Q: What does DFT (r2SCAN) give for AsCuSr (#194) (remark: doubtful: the gap is so narrow that the bands may be crossed or inverted)?
A: The computed smallest direct gap is 0.584 eV.